BaPt intermetallic [P6<sub>3</sub>/mmc] was studied in DFT (r2SCAN), where its energy below which phonons contribute half of the electrical resistivity at 77 K equals 7.2 meV.
Within DFT (r2SCAN), NiBi2 [C2/m] is found to have an energy below which phonons contribute half of the electrical resistivity at 77 K of 7.5 meV.
Within DFT (PBEsol), Ni4B3 [C2/c] is found to have an energy below which phonons contribute half of the electrical resistivity at 77 K of 17 meV.
TiAl3-type Pd3In [I4/mmm] was studied in DFT (r2SCAN), where its energy below which phonons contribute half of the electrical resistivity at 77 K equals 13 meV.
Ca3Mg4Ga4 [Immm] was studied in DFT (r2SCAN), where its energy below which phonons contribute half of the electrical resistivity at 77 K equals 11 meV.
Ta<sub>2</sub>V<sub>3</sub>Si (tantalum vanadium silicide) [P6<sub>3</sub>/mmc] was studied in PBEsol + SOC, where its energy below which phonons contribute half of the electrical resistivity at 77 K equals 15 meV.
Ca3PtAl3Ge2 [P-62m] was studied in DFT (r2SCAN), where its energy below which phonons contribute half of the electrical resistivity at 77 K equals 18 meV.
ordered Mg<sub>0.5</sub>Cd<sub>0.5</sub>Ag [Fm-3m] was studied in DFT (r2SCAN), where its energy below which phonons contribute half of the electrical resistivity at 77 K equals 7.2 meV.
TiGeSb [P4/nmm] was studied in DFT (r2SCAN), where its energy below which phonons contribute half of the electrical resistivity at 77 K equals 15 meV.
Within DFT (r2SCAN), RhCu8 [I4/mmm] is found to have an energy below which phonons contribute half of the electrical resistivity at 77 K of 16 meV.
LaNi<sub>2</sub>Si (lanthanum nickel silicide) [R-3m] was studied in DFT (r2SCAN), where its energy below which phonons contribute half of the electrical resistivity at 77 K equals 12 meV.
LuPtIn intermetallic [P-62m] was studied in PBEsol + SOC, where its energy below which phonons contribute half of the electrical resistivity at 77 K equals 9.9 meV.
Pt<sub>5</sub>AlP (platinum aluminum phosphide) [P4/mmm] was studied in DFT (r2SCAN), where its energy below which phonons contribute half of the electrical resistivity at 77 K equals 6.4 meV.
YTiPt<sub>6</sub> intermetallic [P4/mmm] was studied in PBEsol + SOC, where its energy below which phonons contribute half of the electrical resistivity at 77 K equals 13 meV.
Within DFT (r2SCAN), Sc5AsS5 [C2/m] is found to have an energy below which phonons contribute half of the electrical resistivity at 77 K of 22 meV.
Ir [P6<sub>3</sub>/mmc] was studied in PBEsol + SOC, where its energy below which phonons contribute half of the electrical resistivity at 77 K equals 17 meV.
Within DFT (r2SCAN), LaCoNiAs<sub>2</sub> (lanthanum cobalt nickel arsenide) [P4/nmm] is found to have an energy below which phonons contribute half of the electrical resistivity at 77 K of 9.2 meV.
Hf<sub>2</sub>S (hafnium sulfide) [P-3m1] was studied in DFT (r2SCAN), where its energy below which phonons contribute half of the electrical resistivity at 77 K equals 14 meV.
LaPdP [P63/mmc] was studied in DFT (r2SCAN), where its energy below which phonons contribute half of the electrical resistivity at 77 K equals 15 meV.
Within DFT (r2SCAN), HfCuGe (hafnium copper germanide) [I4/mmm] is found to have an energy below which phonons contribute half of the electrical resistivity at 77 K of 14 meV.
SmPtAl intermetallic [Pnma] was studied in DFT (r2SCAN), where its energy below which phonons contribute half of the electrical resistivity at 77 K equals 9.4 meV.
LaPtGe (lanthanum platinum germanide) [I4<sub>1</sub>md] was studied in PBEsol + SOC, where its energy below which phonons contribute half of the electrical resistivity at 77 K equals 7.6 meV.
YB2C2 [P4/mbm] was studied in DFT (r2SCAN), where its energy below which phonons contribute half of the electrical resistivity at 77 K equals 20 meV.
CaYS<sub>2</sub> (calcium yttrium sulfide) [R-3m] was studied in DFT (r2SCAN), where its energy below which phonons contribute half of the electrical resistivity at 77 K equals 14 meV.